{"formula": "low quartz (silica)", "case": "Os_{Si}, charge +1, spin 1/2, about C2 symmetry, nucleus: O with 1 Si at 1.67 Å and 1 Os at 1.80 Å, 1.8 Å from the atom with the most spin, mean of 2 alike", "xc": "hybrid DFT (HSE06)", "principal ¹⁷O hyperfine value (smallest in size) [MHz]": 8.32, "principal ¹⁷O hyperfine value (middle in size) [MHz]": 12.2, "principal ¹⁷O hyperfine value (largest in size) [MHz]": -34.9, "core-polarization part of the isotropic ¹⁷O hyperfine coupling [MHz]": 10.4}